Formula; Space group; Case; Method; Remark; Result
Sr3MnO; Pm-3m; -; PET-OMat-S (machine-learned potential); -; incompressibility 31 GPa
Cd2FeHgTe4; Pmm2; under uniaxial strain of +0.75% in the [010] direction; DFT (PBEsol); -; computed VBM–CBM gap 0.00 eV
Ti2Fe; Fd-3m; -; SevenNet-l3i5 (machine-learned potential); -; volume 14.7 A^3/atom
Zr2WCo3AlGe2; Pm; -; HSE03; -; net spin moment 0.43 μB per atom
MnFeZn2; I4/mmm; under 3 GPa pressure; r2SCAN meta-GGA; -; "stiffness matrix element C12 120.3 GPa; stiffness matrix element C13 102.8 GPa; stiffness matrix element C33 168.8 GPa; stiffness matrix element C44 106.8 GPa; highest spin moment of any atom 3.513 μ_B; Hill-averaged Poisson ratio 0.279"
C6H10Cl4N4Pt; P-1; under 1.5 GPa pressure; DFT-LDA; -; computed lowest direct band-gap energy E_dir 2.254 eV
RuAgF6; P-31c; under 10 GPa pressure; HSE06 hybrid DFT; -; volume 12.3 A^3/atom
CoCrRhSe4; Cm; 120° spin spiral; HSE06 hybrid DFT; -; highest spin moment of any atom 2.995 μ_B
Ga3Al3As2Sb4; P3m1; -1.6% (10-10) biaxial strain; r2SCAN meta-GGA; -; "c 20.65 Å; mass density 4.821 g/cm³; ⟨dNN⟩ 2.544 Å; minimum distance from As to its nearest neighbors 2.442 Å; maximum first-shell bond length around arsenic 2.564 Å; εzz (z normal to the (10-10) plane) 1.044 %"
Mn5B2Sn; I4/mcm; -; SCAN+rVV10; doubtful: it includes the strain energy of another functional's geometry; E_form -0.11 eV per atom
Ti6Fe5Al; Immm; under 12 GPa pressure; r2SCAN meta-GGA; -; "maximum first-shell bond length around iron 2.935 Å; relative volume variation -5.550 %"
NbSnPtS6; P3m1; under 1 GPa pressure; LAK; -; DOS within ~0.2 eV of EF 0.258 states/eV per atom
HfSnS2Se2; P2/m; -; rev-vdW-DF2; -; computed VBM–CBM gap 0.00 eV
Al2SSe2; Immm; -; r2SCAN meta-GGA; -; E_form -0.92 eV per atom
GaInPAs; Pmm2; under 1 GPa pressure; GW (G0W0 from HSE06); -; computed lowest direct band-gap energy E_dir 1.454 eV
1T-TaSe2; P-3m1; -; DFT-LDA; -; "stiffness matrix element C13 22.54 GPa; stiffness matrix element C33 75.01 GPa; stiffness matrix element C44 24.55 GPa; Hill-averaged Poisson ratio 0.224"